DFT results

Within DFT-r2SCAN, MgO in Fm-3m (in tension along [110], other stresses relaxed) is found to have a bond distance r_Mg–O (bond with the largest elongation, ε_tensile = 12.5%) of 2.237 angstrom and a bond distance r_Mg–O (bond with the largest elongation, ε_tensile = 15%) of 2.267 angstrom.